gaseous Mo(PF3)4⁻, doublet, anion of: tetrakis(trifluorophosphine)molybdenum by ωB97X-D3(BJ) → Hirshfeld charge on Mo -0.06 e, least positive Hirshfeld charge on one trifluorophosphine ligand -0.27 e, most positive Hirshfeld charge on one trifluorophosphine ligand -0.22 e, Hirshfeld atomic spin population of molybdenum 0.54, lowest Hirshfeld spin population on one trifluorophosphine ligand 0.00, highest Hirshfeld spin population on one trifluorophosphine ligand 0.21
bare Mo(110), tetrakis(dimethylamido)hafnium adsorbed on a full inhibitor layer of bis(dimethylamino)dimethylsilane (bound by SiMe2(NMe2)2 → SiC6H17N2* + ½ H2; 2.0 per nm²), less one molecule per cell,, 1.54 nm² cell by optB88-vdW//r²SCAN+rVV10 (remark: not checked against measurements; the inhibitors move aside, over an unknown barrier) → non-dissociative adsorption energy (negative if bound) -1.30 eV
Ni-rich antiphase boundary on (1 1 1) with displacement vector 1/2[1 0 0] in fluorite NiSi2 by r²SCAN + Landauer transport (remark: this method missed its lab check on pure metals' clean boundaries) → areal resistance 0.494 fΩ m², 1 − T̄ (T̄ = mean electron transmission probability) 22.1 %, area-normalised Landauer conductance, G/A 0.4470 ×10¹⁵ S/m²
AlCl3 adsorbed on Si(111), with one OH on each top Si atom, coverage 0.87 per nm², intact by RPA+rSE@PBEsol//r²SCAN+rVV10 (remark: not checked against measurements; an idealized termination; counts from the monomer, though the vapour can be largely dimers) → adsorption energy (negative if bound) -1.88 eV
short-circuited Mo(110)/Hf<sub>0.5</sub>Zr<sub>0.5</sub>O<sub>2</sub>(001)/Mo(110) capacitor with a polar Pca2_1 film, 8 cation planes thick, ordered alloy, bcc Mo strained to fit the film, abrupt single-domain model, polarization counted from cubic fluorite, with 1/2 O removed for each outermost cation at its top interface, polarized toward the top interface by PBEsol on r²SCAN+rVV10 geometries (remark: the same calculation in HSE06 missed its lab check) → Schottky barrier for electrons Φ<sub>Bn</sub> (P away from the contact) 1.34 eV, electron injection barrier at the electrode to which the polarization points 0.80 eV, hole barrier height for polarization directed away from the interface 2.69 eV, p-type SBH (polarization into the interface) 3.24 eV
gaseous AlHCl⁺, singlet, cation of: chlorohydridoaluminium by ωB97X-D3(BJ) → zero-point vibrational energy 0.221 eV
Si0.5Ge0.5(100)-(2×1), with one H on each dimer atom, after adsorbing 3.3 HCl per nm², removal of one surface atom as GeH2(g), 1.23 nm² cell by HSE06//r²SCAN+rVV10 (remark: not checked against measurements; a rebuilt layer, which a real surface needn't reach; an upper bound; one random arrangement of the alloy) → energy required for removal at the least strongly held site found, any ligands being taken from the surface 2.51 eV
CH2CCH2 adsorbed on Al-terminated RuAl(100) by detailed balance with unit sticking on RPBE//rev-vdW-DF2 (remark: the same calculation in rev-vdW-DF2 missed its lab check on binding energies) → log₁₀ of the desorption rate coefficient in s⁻¹ at 200 °C 5.9, log₁₀ of the desorption rate coefficient in s⁻¹ at 300 °C 7.9, log₁₀ of the desorption rate coefficient in s⁻¹ at 400 °C 9.3
low-density amorphous structure of InGaZnO<sub>4</sub> at 4.75 grams per cubic centimetre, O atom (bonded to 2 In and 1 Ga; to 1 In, 1 Ga and 1 Zn without the defect; 3.49 Å from the defect) at interstitial H (charge +1; as a hydroxyl; nearest metals Ga at 2.5 Å, Ga at 2.7 Å, In at 2.8 Å, Ga at 3.3 Å and Ga at 3.9 Å) by DFT (r2SCAN) (remark: such values missed their lab check; a learned potential made the glass; includes a lasting rearrangement of the glass) → ¹⁷O quadrupolar coupling constant C_Q -4.96 MHz, asymmetry parameter η of the electric field gradient tensor 0.78
amorphous In-Ga-Zn oxide (In:Ga:Zn = 4:2:3), O atom (bonded to 2 In, 1 Ga and 1 Zn; 3.84 Å from the defect) at interstitial H (charge -1; as H on metal; nearest metals In at 1.7 Å, In at 2.1 Å, Zn at 2.9 Å, Ga at 3.0 Å and In at 3.1 Å) by DFT (r2SCAN) (remark: such values missed their lab check; a learned potential made the glass; usually not the lowest form at this charge) → ¹⁷O quadrupolar coupling constant C_Q 2.56 MHz, asymmetry parameter η of the electric field gradient tensor 0.61
an interstitial N2 molecule in amorphous In-Ga-Zn oxide (In:Ga:Zn = 1:2:1), at a site beside a void where it rests at charge 0 as an N2 molecule, with N bonded to Zn at 2.36 Å, and N bonded to no metal, Fermi level at the conduction band minimum, against N2 gas by DD-PBE0 (remark: a learned potential made the glass; not checked against measurements; without dispersion; one site in one model; includes a lasting rearrangement of the glass) → E^f (q = 0) 1.30 eV
amorphous Al2O3 with 7.2 OH per nm², reaction O-H* + MoCl5 → O-MoCl4* + HCl at a full inhibitor layer of ethanol (bound by EtOH + OH* → C2H5O* + H2O; 5.4 per nm²), 1.11 nm² cell, gas at 10 Pa by transition-state theory on rev-vdW-DF2//r²SCAN+rVV10 (remark: not checked against measurements; from a constrained structure, not a true saddle; one patch of a glass that a learned potential made; the slab has a lower form; with estimated vibrations) → log10 of the net rate per site in s⁻¹ at 250 °C, for this reaction in the absence of competing ones -14.3, log10 of the net rate per site in s⁻¹ at 400 °C, for this reaction in the absence of competing ones -11.6, log10 of the net rate per site in s⁻¹ at 550 °C, for this reaction in the absence of competing ones -9.9
single Bi adatom on free-standing graphene containing a reconstructed V2(555-777) divacancy by r²SCAN+rVV10 (remark: this method missed its lab check) → adsorption energy at the most stable site, relative to the isolated atom (positive = bound) 0.71 eV, E<sub>TS</sub> − E<sub>free</sub> atom for penetration through the sheet 7.88 eV, energy at the most stable site relative to bulk Bi 1.83 eV, relative energy of the pass-through transition state (zero: Bi atom in its bulk) 10.42 eV, ΔE at the most stable site, relative to an adatom on the defect-free sheet -0.54 eV, energy relative to an adatom on the pristine sheet at the transition state for passing through 8.05 eV
hexagonal Co (space group #194), randomly located oxygen interstitial defects (O_i), defect-to-lattice-site ratio 6.2:100, initial spin moments aligned parallel by DFT (PBEsol) → average local moment magnitude 1.52 μ_B, highest absolute value of the atom-resolved magnetic moments m<sub>i</sub> 1.74 μ_B
the reaction C2H2* → CHC* + H* on Si-terminated PtSi(011) (axes b < a < c) by optB88-vdW//rev-vdW-DF2 (remark: the same calculation in rev-vdW-DF2 missed its lab check) → activation energy (E<sub>a</sub>) relative to the adsorbed reactant state 2.21 eV, TS energy vs. gas-phase reactant -0.04 eV
the gas-phase ion-pair formation e⁻ + ZrHCl3 → ZrHCl2⁺ + Cl⁻ + e⁻ by r²SCAN-D4//ωB97X-D3(BJ) (remark: not checked against measurements) → thermochemical reaction threshold ΔE(0 K) 9.15 eV